First-principles data

Compound & Symmetry & System & Method & Valence band maximum below the vacuum level [eV] \\
\hline
Ba1 Mn1 O6 Sr1 W1 & F$\bar{4}$3m & (111) surface, half a plane of Mn termination above SrO$_3$, from the bulk band edges & r²SCAN+U & 3.53 \\
monoclinic AgV$_{3}$O$_{8}$ & P2$_{1}$/m & (10$\bar{1}$) slab, terminated by half a layer of Ag over O, from the bulk band edges & DFT-r2SCAN & 6.02 \\
kyanite-type Al2GeO5 & P-1 & (001) surface, ending in 2 O over Al, from the bulk band edges & DFT-HSE06 & 8.97 \\
rhombohedral Sr$_{3}$YCoO$_{6}$ & R$\bar{3}$c & (11$\bar{2}$0) slab, terminated by 2 Sr over 2 O, from the bulk band edges & r²SCAN+U & 3.52 \\
Cs2NaCrF6 & R-3m & (11-20) surface, ending in 2 F over Cs2NaCrF2, from the bulk band edges & r²SCAN+U & 6.40 \\
RbLiO & Pnma & (001) surface, ending in Rb over O, from the bulk band edges & DFT-HSE06 & 2.66 \\
triclinic MgGe$_{2}$O$_{5}$ & P$\bar{1}$ & (001) slab, terminated by half a layer of Ge over O, from the bulk band edges & DFT-HSE06 & 8.40 \\
triclinic CeB$_{2}$O$_{4}$Cl & P$\bar{1}$ & (011) slab, terminated by O over BO, from the bulk band edges & r²SCAN+U & 5.73 \\
orthorhombic SrSc$_{2}$O$_{4}$ & Cmcm & (100) slab, terminated by SrSc$_{2}$O$_{4}$ over SrSc$_{2}$O$_{4}$, from the bulk band edges & DFT-HSE06 & 6.11 \\
tetragonal Cu$_{2}$CdGeS$_{4}$ & I$\bar{4}$2m & (103) slab, terminated by S over Ge, from the bulk band edges & DFT-HSE06 & 5.90 \\
α-Ca$_{3}$N$_{2}$ & - & (110) slab, terminated by N over 3 Ca, from the bulk band edges & DFT-HSE06 & 3.54 \\
Sr3In2P4 & Pnnm & (110) surface, ending in P over In, Sr and P, from the bulk band edges & r²SCAN+rVV10 & 4.39 \\